First-principles data

Within HISS, the (100) surface of In2GaP2Sb (space group I-4m2) (10.5 Å film) is found to have an electron affinity (EA) of 4.0 eV.
Na$_{2}$ZrGe$_{2}$SO$_{6}$ (space group P1, No. 1) (near pair) was studied in vdW-DF2 (remark: doubtful: it includes the strain energy of another functional's geometry), where its defect pairing energy (negative when pairing is favourable) equals 0.337 eV.
Within DFT-PBEsol, BaCu4P2 (space group R-3m) (remark: without LO-TO splitting) is found to have a highest-frequency Γ mode without LO–TO splitting of 299 cm-1.
A (110)-oriented surface of RuPt (space group P4/mmm, No. 123) (7.6 Å thin film) was studied in vdW-DF-cx, where its DOS within ~0.2 eV of E$_{F}$ equals 1.573 states/eV per atom.
Co$_{3}$Al$_{2}$Si (space group P4/mmm, No. 123) was studied in DFT-PBEsol, where its DOS within ~0.2 eV of E$_{F}$ equals 0.484 states/eV per atom, its spin polarization near E$_{F}$ equals 24.82 %, its isotropic shear modulus μ (Hill approximation) equals 106.6 GPa, its VRH-averaged elastic modulus E equals 272.4 GPa, its elastic stiffness coefficient c$_{11}$ equals 304.6 GPa and its elastic stiffness coefficient c$_{12}$ equals 158.9 GPa.
Within DFT-r2SCAN, a V$_{\mathrm{W}}^{×}$ center (site 2 of 2) in TiW$_{2}$NbO$_{8}$ (space group Pmmm, No. 47) (36-atom supercell) is found to have a DOS within ~0.4 eV of E$_{F}$ of 0.420 states/eV per atom.
Within r2SCAN+D3(BJ)-ATM, MgV$_{2}$O$_{4}$ (space group I4$_{1}$/amd, No. 141) (remark: doubtful: the run may have ended in a false, metastable or unconverged electronic or spin state) is found to have a DOS within ~0.4 eV of E$_{F}$ of 0.447 states/eV per atom.
A (100)-oriented surface of Tl$_{4}$InBr$_{5}$ (space group I4/m, No. 87) (15.5 Å thin film) was studied in DFT-r2SCAN, where its specific surface energy equals 0.1 J/m^2.
Within DFT-PBEsol, a Rh$_{\mathrm{i}}^{×}$ center in Ba$_{2}$Rh (space group P$\bar{3}$m1, No. 164) (36-atom supercell) (remark: doubtful: the cells may differ in a second way, such as a distortion that only some of them made, so their differences needn't come from the stated change) is found to have a DOS within ~0.4 eV of E$_{F}$ of 0.670 states/eV per atom.
Ag substituting for Nb in NbS (space group P-3m1) (1 in 18) was studied in DFT-r2SCAN, where its substitutional energy equals 1.6 eV.
LiCu$_{2}$TaSe$_{4}$ (space group P$\bar{4}$2m, No. 111) was studied in DFT-HSE06 (remark: doubtful), where its reciprocal of the direction-averaged inverse hole effective mass equals 0.743 m₀.
A Nb$_{\mathrm{Sn}}$ center in α-elemental tin (space group Fd$\bar{3}$m, No. 227) (1-in-32 replacement) was studied in r2SCAN+SOC, where its DOS within ~0.4 eV of E$_{F}$ equals 0.232 states/eV per atom.
Within HSEsol, a (010)-oriented surface of Mg$_{3}$SeTe$_{2}$ (space group Cc, No. 9) (6.7 Å thin film) is found to have an ionisation energy of 6.2 eV.
CdI2-type silicon(IV) sulfide was studied in r2SCAN+D3(BJ) (remark: doubtful: two programs disagree under rVV10), where its reciprocal of the direction-averaged inverse hole effective mass equals 0.505 m₀.
A (100)-cut slab of Sc$_{5}$SbSe$_{5}$ (approximately 12 Å thick, indexed in the ordered unit cell, with In on the outermost Sc sites) was studied in optB88-vdW, where its theoretical band-gap energy equals 0.0 eV.
Within r2SCAN+SOC, Hf$_{3}$TiBi$_{2}$P$_{2}$ (space group P3m1, No. 156) (remark: doubtful: it includes the strain energy of another functional's geometry) is found to have a ΔH$_{f}$ of -0.9 eV atom⁻¹.
A Zn$_{\mathrm{W}}^{×}$ center in WZn$_{6}$ (space group Fm$\bar{3}$m, No. 225) (28-atom supercell) was studied in r2SCAN+D3(BJ)-ATM (remark: doubtful), where its DOS within ~0.4 eV of E$_{F}$ equals 0.370 states/eV per atom.
Within DFT-r2SCAN, ScAlTa$_{2}$O$_{8}$ (space group P1, No. 1) is found to have an energy relative to the composition-weighted average of ScTaO$_{4}$ and AlTaO$_{4}$ in their P21 forms of -8.553 meV/atom.
A He$_{\mathrm{i}}^{×}$ center in LaAgCuZn$_{3}$ (space group P$\bar{6}$m2, No. 187) (36-atom supercell, elemental reference states) was studied in MACE-MPA-0 (machine-learned potential), where its defect formation enthalpy ΔH$_{f}$ equals 0.4 eV.
Within DFT-PBEsol, MgPt$_{2}$Ni (space group I4/mmm, No. 139) is found to have an elastic stiffness coefficient c$_{12}$ of 167.0 GPa, an elastic stiffness coefficient c$_{13}$ of 149.5 GPa, an elastic stiffness coefficient c$_{33}$ of 231.7 GPa, an elastic stiffness coefficient c$_{44}$ of 96.41 GPa, a highest spin magnetic moment among all atomic sites of 0.729 Bohr magnetons and a Hill-averaged Poisson ratio of 0.320.
An Al$_{\mathrm{Sn}}$ center in ZrSnS$_{2}$Se$_{2}$ (space group Cc, No. 9) (1-in-4 replacement) was studied in DFT-PBEsol, where its substitutional energy equals -0.7 eV.
The (010) surface of Sc3BiS6 (space group P21/m) (5.6 Å film) was studied in DFT-HSE06, where its specific surface energy equals 0.7 J/m^2.
A (100)-oriented surface of SrZn$_{3}$ (space group C2/m, No. 12) (6.1 Å thin film) was studied in BEEF-vdW, where its DOS within ~0.4 eV of E$_{F}$ equals 0.631 states/eV per atom.
A (100)-oriented surface of In$_{5}$P$_{4}$As (space group I$\bar{4}$, No. 82) (18.7 Å thin film) was studied in DFT-r2SCAN, where its avg. NN distance r$_{NN}$ equals 2.535 Å, its extent of the slab's atomic coordinates along the surface normal equals 18.14 Å and its closest atom–atom distance equals 2.236 Å.